Calculations on Cr incorporated on the Ti sublattice in anatase titanium(IV) oxide (I41/amd, no. 141) (net spin 1 μB at charge +1 and 2 μB at charge 0) with r2SCAN (remark: from an extrapolated curve; such barriers missed their lab check, and real ones can be far lower) yield a classical capture barrier from the configuration-coordinate curves (electron capture at charge +1) of 0.09 eV. Calculations on the band of the Hf-Cl stretch of Cl bonded to Hf (one mode per cell) at the reacting site after the step O-HfCl3* + H2 → O-HfHCl2* + HCl (earlier: HfCl4 binds at O-H and loses Cl as HCl) on low-cristobalite SiO2(101) (single-silanol coverage: 4.9 nm⁻²) (1.6 nm² cell) with PBEsol (remark: the product may have lower forms) yield a mean length of the stretching bonds of 2.308 Å. With r2SCAN, we obtain for Mo incorporated on the Al sublattice in luzonite Ga0.75Al0.25As (an ordered alloy) a distance from the Mo atom to its nearest neighbour, As (charge +1) of 2.48 Å, a displacement of the Mo atom from the lattice site (charge +1) of 0.01 Å, a distance from the Mo atom to its nearest neighbour, As (charge -1) of 2.44 Å and a displacement of the Mo atom from the lattice site (charge -1) of 0.01 Å. Calculations on a surface Ti atom (bonded to 5 N, and to C of the adsorbate; 0.1 Å above the adsorbate-free surface's top heavy atom; one of 2 alike) beside intact adsorbed C2H2 on bare TiN(100) (coverage 0.86 per nm²) with RPBE ΔSCF on r2SCAN+rVV10 geometries (remark: its lab check passed, but had no case like this) yield a core-level Ti 2p3/2 binding-energy shift (relative to the substrate's own line) of 0.19 eV.